Q: What does r2SCAN + SOC give for Na2HfTeO6 (space group R-3)?
A: The hole-band spin splitting is 0.00 meV, the spin-splitting coefficient αVB is 0.00 eV Å, the spin splitting ΔCB is 0.00 meV and the spin-splitting coefficient α for conduction electrons is 0.00 eV Å.

Q: What does r2SCAN + SOC give for Sc2GeSe4 (space group Fd-3m)?
A: The hole-band spin splitting is 0.00 meV, the spin-splitting coefficient αVB is 0.00 eV Å, the spin splitting ΔCB is 0.00 meV and the spin-splitting coefficient α for conduction electrons is 0.00 eV Å.

Task: estimate the r2SCAN + SOC result for KYAs2O7 (space group C2).
Answer: hole-band spin splitting 5 meV and spin splitting ΔCB 0.00 meV

Q: What does r2SCAN + SOC give for vendidaite (Al2(SO4)(OH)3Cl·6H2O)?
A: The hole-band spin splitting is 0.00 meV, the spin-splitting coefficient αVB is 0.00 eV Å, the spin splitting ΔCB is 0.00 meV and the spin-splitting coefficient α for conduction electrons is 0.00 eV Å.

Task: estimate the r2SCAN + SOC result for CdTe (space group Pbca).
Answer: hole-band spin splitting 0.00 meV, spin-splitting coefficient αVB 0.00 eV Å, spin splitting ΔCB 0.00 meV and spin-splitting coefficient α for conduction electrons 0.00 eV Å

Q: What does r2SCAN + SOC give for La4PtO7 (space group C2/m)?
A: The hole-band spin splitting is 0.00 meV, the spin-splitting coefficient αVB is 0.00 eV Å, the spin splitting ΔCB is 0.00 meV and the spin-splitting coefficient α for conduction electrons is 0.00 eV Å.

Q: What does r2SCAN + SOC give for Ag2VO2(AsO4) (space group P-1)?
A: The hole-band spin splitting is 0.00 meV, the spin-splitting coefficient αVB is 0.00 eV Å, the spin splitting ΔCB is 0.00 meV and the spin-splitting coefficient α for conduction electrons is 0.00 eV Å.

Task: estimate the r2SCAN + SOC result for RbAg2Pb2F7 (space group Immm).
Answer: hole-band spin splitting 0.00 meV, spin-splitting coefficient αVB 0.00 eV Å, spin splitting ΔCB 0.00 meV and spin-splitting coefficient α for conduction electrons 0.00 eV Å